Computed values

[PBEsol+D3] BaSrTe4O12 (Amm2) (remark: doubtful: it includes the strain energy of another functional's geometry): mixing energy relative to BaTe2O6 and SrTe2O6 in the Cmcm structure = 1.672 meV per atom